## Y2Ir2Al in Immm
r²SCAN results
absorption of a small sphere in water (400 to 700 nm): 15 μm²/μm³
absorption of a small sphere in water (700 to 1350 nm): 5.7 μm²/μm³

## NbVIrPt in Pmmm
r²SCAN results
absorption of a small sphere in water (400 to 700 nm): 8.8 μm²/μm³
absorption of a small sphere in water (700 to 1350 nm): 4.1 μm²/μm³

## Mg2Pd4AuTe in R-3m
r²SCAN results
absorption of a small sphere in water (400 to 700 nm): 20 μm²/μm³
absorption of a small sphere in water (700 to 1350 nm): 7.1 μm²/μm³

## Pd5GaP in P4/mmm, tetragonal
r²SCAN results
absorption of a small sphere in water (400 to 700 nm): 15 μm²/μm³
absorption of a small sphere in water (700 to 1350 nm): 3.1 μm²/μm³

## Pd2PtSn in F-43m
r²SCAN results
absorption of a small sphere in water (400 to 700 nm): 26 μm²/μm³
absorption of a small sphere in water (700 to 1350 nm): 5.2 μm²/μm³

## Sc6As2TeSe3 in C2/m
r²SCAN results
absorption of a small sphere in water (400 to 700 nm): 13 μm²/μm³
absorption of a small sphere in water (700 to 1350 nm): 19 μm²/μm³

## Ca2RhSnGe in C2/m, monoclinic
r²SCAN results
absorption of a small sphere in water (400 to 700 nm): 19 μm²/μm³
absorption of a small sphere in water (700 to 1350 nm): 6.8 μm²/μm³

## Sr4Al5 in P6_3/mmc, hexagonal
r²SCAN results
absorption of a small sphere in water (400 to 700 nm): 19 μm²/μm³
absorption of a small sphere in water (700 to 1350 nm): 5.6 μm²/μm³